{"compound": "tetragonal MgFe2B2", "space_group": "I4/mmm, #139", "method": "HSE06", "remark": "not the ground state", "density of states within about 0.2 eV of the Fermi level [states/eV per atom]": 0.426, "spin polarisation near the Fermi level [%]": -43.57, "largest spin moment on one atom [μB]": 2.757}